Q: What does r2SCAN+rVV10 give for Sc-doped rocksalt AlN with 45.8% of the cation sites substituted (0 GPa, Al₂₆Sc₂₂N₄₈ quasirandom supercell, single configuration) (remark: this method missed its lab check)?
A: The total energy difference with respect to the wurtzite phase is 13.6 meV per formula unit.

Task: estimate the r2SCAN+rVV10//rev-vdW-DF2 result for Al(CH₃)₂ClI* dissociation into Al(CH₃)ClI* and CH₃* on the Al/Sc-terminated Al₃Sc(111) surface (remark: this method puts whole depositions too far uphill).
Answer: Δ_rE for separately adsorbed species -0.46 eV

Q: What does r2SCAN+rVV10 give for the reaction N-H* + HfCp(NMe2)3 → N-Hf(C5H5)(NMe2)2* + HNMe2 (HfCp(NMe2)3 = (cyclopentadienyl)tris(dimethylamido)hafnium) at a full inhibitor layer of benzenethiol (bound by PhSH + NH2* → C6H5S* + NH3; 3.4 per nm²), less one molecule per cell, on a-Si₃N₄ with an areal density of 4.3 per nm² for NH₂ and 4.3 per nm² for NH (1.16 nm² surface unit cell) (remark: not checked against measurements; its edge-sharing tetrahedra may be unusually reactive; one patch of a glass that a learned potential made; the slab has a lower form)?
A: The transition-state energy referenced to the reactants at infinite separation is 0.81 eV, the activation barrier relative to the adsorbed state is 1.68 eV, the ΔE‡ shift of the TS level by the inhibitor (inhibited − uninhibited, best site on each) is 1.29 eV, the energy change of reaction from isolated reactants to adsorbed products is 0.71 eV and the energy of the separated products relative to the separated reactants is 0.18 eV.

Task: estimate the RPBE ΔSCF on r2SCAN+rVV10 geometries result for a C atom (bonded to O and 2 C, and to Co of the surface; one of 2 alike) of intact adsorbed acetylacetone (enol) on bare Co(0001) (coverage 1.19 per nm²) (remark: not checked against measurements).
Answer: core-level C 1s binding-energy shift (relative to C bonded to O and 2 C in gaseous Hacac, 1.31, 1.38 and 1.49 Å from its heavy neighbours, after adding the adsorbate-free surface's work function) -2.47 eV